Computed values

Q: What does r2SCAN with semicore states give for an O atom (bonded to 1 In, 1 Ga and 1 Zn at 1.87 to 2.09 Å) in non-crystalline InGaZnO4 formed by cooling at 3 kelvin per picosecond (pristine, quenched model 5) (remark: such values missed their lab check; a learned potential made the glass)?
A: The C_Q (e²qQ/h) of ¹⁷O is 2.86 MHz.